First-principles data

- cubic KBr(100)/cubic NaF(100): r2SCAN+rVV10 ideal work of separation 0.224 J m⁻², minimum interfacial distance 2.84 Å, dipole potential step across the interface 0.157 eV
- PtSe$_2$/Mo$_x$W$_{1-x}$Se$_2$ (x = 0.5) heterobilayer: HSE06 with r2SCAN's spin-orbit shift theoretical band gap of Mo$_{0.5}$W$_{0.5}$Se$_2$ 1.76 eV, theoretical band gap of PtSe$_2$ 1.74 eV
- Pnma ZrPtGe(101) on I4/mcm Ba3SiO5(112): r2SCAN+rVV10 minimum interfacial distance 2.09 Å, dipole potential step across the interface 3.45 eV
- Pm-3m TmAu(100) on Im-3 IrP3(100): r2SCAN+rVV10 minimum interfacial distance 2.58 Å, dipole potential step across the interface -1.92 eV
- tetragonal Sn(110)/L12 Ni$_3$Si(111), coincidence cell 2: r2SCAN+rVV10 ideal work of separation 2.47 J m⁻², minimum interfacial distance 2.46 Å, Φ(Sn) − Φ(Ni$_3$Si) -0.596 eV
- hexagonal close-packed Os(0001) contact to B1 CdO(100): r2SCAN+rVV10 with HSE06 band edges (remark: this method failed a lab check: a barrier's change between two metals on one substrate) Schottky barrier Φ$_n$ -1.07 eV, Schottky barrier Φ$_p$ 1.95 eV
- orthorhombic TiSi(001)/antifluorite Na$_2$O(110): r2SCAN+rVV10 minimum interfacial distance 1.79 Å, dipole potential step across the interface 2.37 eV
- cubic ThO$_2$(110)/orthorhombic LiC(011) heterojunction: r2SCAN+rVV10 with HSE06 band edges VBM of ThO$_2$ relative to LiC -0.164 eV, CBM of ThO$_2$ relative to LiC 1.22 eV
- face-centered cubic Au(111) contact to orthorhombic YCrO$_3$(100): r2SCAN+rVV10 with HSE06 band edges (remark: this method failed a lab check: a barrier's change between two metals on one substrate) Schottky barrier Φ$_n$ 2.40 eV, Schottky barrier Φ$_p$ 2.03 eV
- rhombohedral ZnGeO$_3$(0001)/rhombohedral Al$_2$O$_3$(0001) heterojunction: r2SCAN+rVV10 with HSE06 band edges VBM of ZnGeO$_3$ relative to Al$_2$O$_3$ -0.866 eV, CBM of ZnGeO$_3$ relative to Al$_2$O$_3$ -4.60 eV
- Mg1 Ru2 Si1 (Cmcm): DFT-r2SCAN shear modulus 79 GPa, Young's modulus of elasticity 204 GPa
- D0a Cu$_3$Al(100)/trirutile ZnSb$_2$O$_6$(101): r2SCAN+rVV10 minimum interfacial distance 1.74 Å, dipole potential step across the interface -1.06 eV
- CoSi/SiGe(001) metal-semiconductor junction: DFT-r2SCAN γ$_{int}$ 1.67 J m⁻²
- chalcopyrite CuAlTe$_2$(110)/cation-ordered rock-salt Li$_3$NbO$_4$(110): r2SCAN+rVV10 ideal work of separation 0.729 J m⁻², minimum interfacial distance 1.81 Å, dipole potential step across the interface 2.04 eV
- rhombohedral CuAlO$_2$(01$\bar{1}$2)/tetragonal AgGaS$_2$(101) heterojunction: r2SCAN+rVV10 with HSE06 band edges VBM of CuAlO$_2$ relative to AgGaS$_2$ -0.221 eV, CBM of CuAlO$_2$ relative to AgGaS$_2$ 1.01 eV
- cubic HfN(100) contact to cubic ScN(100): r2SCAN+rVV10 with HSE06 band edges (remark: this method failed a lab check: a barrier's change between two metals on one substrate) Schottky barrier Φ$_n$ -0.0937 eV, Schottky barrier Φ$_p$ 1.02 eV